Simulation summary

Calculations on the (100) surface of SrIr2In2 [I4/mmm] (9.0 Å film) with SevenNet-l3i5 (machine-learned potential) yield a surface energy of 0.73 J m-2.

With PET-OMat-S (machine-learned potential), we obtain for the (11-20) surface of Ni2CuAl2 [R3m] (6.7 Å film) a surface energy of 1.54 J m-2.